{"compound": "(0001) face of alpha-quartz SiO2 bearing 9.7 geminal silanols per square nanometer", "system": "etch step (*O)2SiF2 + HCl(g) + H2O(g) → (*O)SiClF2 + *OH + H2O(g) (HCl breaking the Si-O back bond, with H2O as the proton's relay), 1.44 nm² supercell", "method": "r2SCAN+rVV10", "remark": "this method missed its lab check on barriers; a higher saddle may lie on the way; the saddle covers only a later part of the step", "energy of the transition state with respect to the infinitely separated reactants [eV]": 0.45}
{"compound": "3R-MoS2", "space_group": "R3m", "system": "interstitial B", "method": "G0W0 from r2SCAN + r2SCAN+rVV10 relaxation energies", "remark": "a lower state may be missing; a charge may not be stable; not converged with the cell's size; not checked against measurements", "(2+/+) charge transition level above the VBM [eV]": -0.17, "(+/0) charge transition level above the VBM [eV]": 0.61, "(0/-) charge transition level above the VBM [eV]": 0.67}
{"compound": "cubic Ir", "space_group": "Fm-3m", "system": "Cl interstitial", "method": "PBEsol + defect scattering theory", "residual resistivity per atomic percent in the dilute limit [μΩ cm per at.%]": 5.47}
{"compound": "HfO2", "space_group": "Pca21", "system": "interstitial Pd", "method": "DD-RSH-CAM", "remark": "a lower state may be missing; less sure for a partly filled d or f shell; this method missed its lab check", "(0/2-) charge transition level above the VBM [eV]": 5.53, "(0/2-) charge transition level below the CBM [eV]": 1.57}
{"compound": "unpassivated silicon (100) in the p(2×2) tilted-dimer structure", "system": "surface Si atom (bonded to 3 Si, and to C of the adsorbate; 0.3 Å below the adsorbate-free surface's top heavy atom; one of 2 alike) beside intact adsorbed benzotriazole, coverage 0.85 × 10¹⁴ cm⁻²", "method": "r2SCAN on r2SCAN+rVV10 geometries", "initial-state Bader charge of Si (no core hole) [e]": 0.47, "net Bader charge of the core-ionized silicon atom, core-hole charge included [e]": -0.73, "range of initial-state Si 2p3/2 core-level shifts among like atoms (max − min) [eV]": 0.09}
{"compound": "amorphous InGaZnO4 quenched at 3 K/ps", "system": "O atom (bonded to 1 In and 2 Ga; 2.28 Å from the defect) at an O vacancy (charge 0; the missing O was bonded to 2 In, 1 Ga and 1 Zn; nearest metals Ga at 1.5 Å, Zn at 1.8 Å, In at 2.0 Å, In at 2.5 Å and Zn at 3.3 Å)", "method": "DFT (r2SCAN)", "remark": "such values missed their lab check; a learned potential made the glass", "C_Q (e²qQ/h) of ¹⁷O [MHz]": 4.76, "quadrupolar asymmetry": 0.61}
{"compound": "AlCl3 adsorbate on a fluorinated α-Al2O3(0001) slab, 15.3 bridging F atoms/nm²", "system": "undissociated, 0.73 molecules/nm²", "method": "HSE06-D3//r2SCAN+rVV10", "remark": "not checked against measurements; counts from the monomer, though the vapour can be largely dimers", "adsorption energy (negative if bound) [eV]": -0.53}
{"compound": "substrate-free ZrO2 film with a thickness of 6 cation layers, cut parallel to the (001) plane of the polar Pca21 crystal", "system": "[001] polar axis, chlorine replacing oxygen 2 for 1, 1 O replaced per 27 Å² on each face, face polarity from the unrelaxed cut", "method": "one-shot HSE06 on r2SCAN+rVV10 orbitals and geometries", "remark": "not checked against measurements; the film left that phase as it relaxed, and what it became depends on the search; rough, as the bare film leaves this phase", "E(products) − E(reactants) per O replaced by 2 Cl when the clean slab reacts with HCl and liberates H2O [eV]": -0.841}
{"compound": "Ta on the Al site at the (101)[010] symmetric tilt grain boundary in θ-CuAl2", "system": "site of lowest segregation energy, one solute atom per 0.92 nm²", "method": "DFT (r2SCAN)", "remark": "a lower structure of the clean boundary exists", "nearest Al neighbour distance from the Ta solute [Å]": 2.72, "nearest Cu neighbour distance from the Ta solute [Å]": 2.78, "Bader charge of the tantalum solute [e]": 0.17, "Voronoi volume of the Ta solute [Å^3]": 16.9}
{"compound": "[1-210](10-11) STGB of hcp Ru", "method": "RPBE", "remark": "not checked against measurements", "separation energy [J/m²]": 4.85}
{"compound": "hexagonal ZnO", "space_group": "P63mc", "system": "Ga_Zn at the inversion domain boundary with the IDB* structure on the (10-10) plane, defect charge of +1", "method": "DFT (r2SCAN)", "Bader charge on Ga at the site closest to the fault plane [e]": 1.91, "d_min(Ga–X) at the site nearest the fault plane, X = any neighboring atom [Å]": 1.856, "gallium Bader net charge away from the fault (bulk-like site) [e]": 1.91, "dNN(Ga) far from the fault [Å]": 1.866}
{"compound": "clean Mo(110) surface", "system": "C atom (bonded to H and 2 C, and to Mo of the surface; C-C 1.45 Å, C-surface Mo 2.20 Å; one of 3 alike) of intact adsorbed aniline, coverage 0.89 × 10¹⁴ cm⁻²", "method": "r2SCAN ΔSCF on r2SCAN+rVV10 geometries", "remark": "not checked against measurements", "C 1s core-electron binding energy shift (ΔCEBE) relative to C attached to H and 2 C in an isolated aniline molecule (adjacent heavy atoms at 1.39 and 1.40 Å), after adding the adsorbate-free slab's work function [eV]": -0.94, "initial-state part of the C 1s shift (relative to C bonded to H and 2 C in gaseous aniline, 1.39 and 1.40 Å from its heavy neighbours, after adding the adsorbate-free surface's work function) [eV]": 1.75, "final-state (screening) part of the C 1s shift (relative to C bonded to H and 2 C in gaseous aniline, 1.39 and 1.40 Å from its heavy neighbours, after adding the adsorbate-free surface's work function) [eV]": -2.69}